Within hybrid DFT (HSE06), InGaAlSb3 (space group Cm) (+1.5% [001] uniaxial strain) is found to have a volume of 31 Å³ per atom.